PBEsol run on ZnCoS2 [#8] finished: volume = 17 Å³ per atom